Computed values

formula	space group	theory	ρ(300 K) [uOhm cm]
Sc6InSn	P4/mmm	GGA-PBEsol	43.0
EuPb	P4/mmm	GGA-PBEsol	35.0